Computed values

| Formula | Space group | Functional | Volume [A^3/atom] |
|---|---|---|---|
| CdHg4S5 | I-4 | DFT-PBEsol | 25.4 |
| GaIn3S2Se2 | Cm | PET-MAD-S 1.6+D3(BJ) (machine-learned potential) | 24.8 |
| Ag5Cu3 | R3m | EAM (force field) | 15.2 |
| CaP | P-62m | DFT-r2SCAN | 24.2 |
| Al4GaNi18Si | I4/mmm | DFT-r2SCAN | 10.9 |
| KLiO2Zn | C2/m | MACE-MPA-0 (machine-learned potential) | 13.4 |
| Mg2Cd2HgSSe4 | Pm | PET-MAD-S 1.6 (machine-learned potential) | 27.2 |
| GaPd2Sc2 | Immm | DFT-r2SCAN | 18.1 |
| CuPt2 | Cmcm | DFT-PBEsol | 13.9 |
| BaPt2P | Fddd | PET-MAD-S 1.6 (machine-learned potential) | 26.3 |
| CGeSi4Sn2 | Cm | HISS | 20.4 |
| Ca3RhSn3 | C2/m | PET-OMat-S (machine-learned potential) | 27.3 |
| BiSbSe3 | Cm | PET-MAD-S 1.6+D3(BJ) (machine-learned potential) | 28.4 |
| Al8Cr | I4/mmm | DFT-r2SCAN | 15.6 |
| CPSc3 | Cmcm | r²SCAN+D3(BJ) | 16.4 |
| MgP2Sr2 | Cmc2_1 | DFT-r2SCAN | 26.9 |
| LaAu4Ag2 | I4/mmm | DFT-r2SCAN | 20.2 |
| C5Ta6 | C2/m | DFT-PBEsol | 11.8 |
| CdGa4P4S | Cm | SevenNet-l3i5+D3(BJ) (machine-learned potential) | 21.0 |
| CdMg2S2Se | Cmc2_1 | DFT-PBEsol | 24.3 |
| BiSb3S2Te4 | Pm | rev-vdW-DF2 | 30.5 |
| AuGa5Ti6 | Immm | DFT-PBEsol | 15.3 |
| AlAuTi | Cmcm | SG4 | 15.9 |
| Ti5W | Cmmm | DFT-PBEsol | 16.4 |